First-principles data

According to GLLB-SC, zinc-blende BP has a calculated energy gap of 1.8 eV. Experimentally, it has a band gap of 2.1 eV (zincblende, 300 K).
According to DFT-PBE, trigonal AlInPAs [P3m1, #156] has a calculated energy gap of 0.6 eV.